Computed values

Within r2SCAN, substitutional S on the Cu sublattice at the (211) twin boundary in θ-CuAl₂ (solute at the Cu site with the most free volume, 1 atom per 0.74 nm²) (remark: not checked against measurements; the solute relaxes over 1 Å off that site) is found to have an E_seg relative to a substitutional site in bulk CuAl₂ (negative if bound) of -0.06 eV.